Computed values

Calculations on the gas-phase reaction ZrCl3(dmae) → ZrCl3 + dmae (dmae: 2-dimethylaminoethoxo) with PBE0-D3(BJ) yield a Zr-O distance to the leaving ligand in the reactant of 1.927 Å, a Zr-N distance to the leaving ligand in the reactant of 2.512 Å, a total Wiberg-Mayer bond order to the leaving ligand of 1.27, a Bader charge on the leaving ligand in the reactant of -0.52 e and an electronic dissociation energy to unrelaxed fragments of 613 kJ/mol.